| compound | space group | system | method | remark | isotropic ¹¹⁹Sn hyperfine coupling a [MHz] | axial ¹¹⁹Sn hyperfine coupling b (A∥ = a + 2b) [MHz] |
|---|---|---|---|---|---|---|
| rutile SnO2 | P42/mnm | Sc on Sn's site, charge +1, spin 1, about C2v symmetry, nucleus: Sn with 6 O at 2.04 to 2.07 Å, 4.73 Å from the atom with the most spin, mean of 2 alike | HSE06 hybrid DFT | the isotropic part lacks core polarization | 5.63 | 0.08 |
| beta-Ga2O3 | C2/m | Sn on Ga's site next to Zn on Ga's site, charge +1, spin 1/2, on the Ga site with 4 O at a mean 1.84 Å and the Ga site with 6 O at a mean 2.00 Å, about Cs symmetry, nucleus: Sn with 6 O at 2.01 to 2.10 Å, part of the defect, 3.73 Å from the atom with the most spin | HSE06 hybrid DFT | the isotropic part lacks core polarization | 8.21 | -0.42 |
| α-quartz SiO2 | P3221 | Ge on Si's site next to Sn on Si's site, charge -1, spin 1/2, about C1 symmetry, nucleus: Sn with 4 O at 1.97 to 2.08 Å, part of the defect and with the most spin | PBEsol on HSE06 geometries | a lower, rearranged state exists; the isotropic part lacks core polarization | -12487 | -134 |
| zinc-blende SiGe | F-43m | Sn on Ge's site next to interstitial H, an ordered alloy, charge 0, spin 1/2, about C3v symmetry, nucleus: Sn with 4 Si at 2.55 to 2.85 Å, part of the defect and with the most spin | PBEsol on HSE06 geometries | this charge is never the stable one; sensitive to the k-mesh; rough, as it's sensitive to the k-mesh; the isotropic part lacks core polarization | -748 | -126 |